Calculated properties

Formula & Symmetry & Case & Theory & Remark & Surface energy per unit area [J/m²] \\
\hline
VTiSi$_{2}$(100) surface & Immm & 3.4 Å film & PET-OMat-S (machine-learned potential) & - & 1.77 \\
Sc5InN6 & C2/m & (100) surface, 20.5 Å film & PET-OMAD-S+D3(BJ) (machine-learned potential) & - & 1.99 \\
Mo$_{2}$W(110) surface & I4/mmm & 6.7 Å film & optB88-vdW & doubtful: it includes the strain energy of another functional's geometry & 3.25 \\
SnPbS$_{2}$(11-20) surface & R-3m & 4.2 Å film & DFT-LDA & doubtful: it includes the strain energy of another functional's geometry & 0.39 \\
Ta2NbSi6 & C222 & (001) surface, 6.6 Å film & PET-OMAD-S (machine-learned potential) & - & 2.31 \\
MoW$_{2}$(010) surface & Fmmm & 4.5 Å film & DFT (PBE) & doubtful: it includes the strain energy of another functional's geometry & 3.00 \\
NbWGe2Si2 & C2/m & (100) surface, 8.1 Å film & r2SCAN meta-GGA & - & 1.71 \\
Sn$_{2}$AuPd(10-10) surface & P-3m1 & 7.3 Å film & SevenNet-l3i5 (machine-learned potential) & - & 0.46 \\
ordered Mg$_{0.25}$Zn$_{0.75}$S(11-20) surface & P3m1 & 7.7 Å film & DFT (PBEsol) & - & 0.49 \\
BiIn(100) surface & P4/nmm & 12.2 Å film & DFT (PBE) & doubtful: it includes the strain energy of another functional's geometry & 0.35 \\
Ga$_{2}$InP$_{2}$As(100) surface & Imm2 & 4.0 Å film & DFT (PBE) & - & 0.46 \\
NbGaO$_{4}$(100) surface & I-4m2 & 3.8 Å film & SevenNet-0 (machine-learned potential) & - & 0.45 \\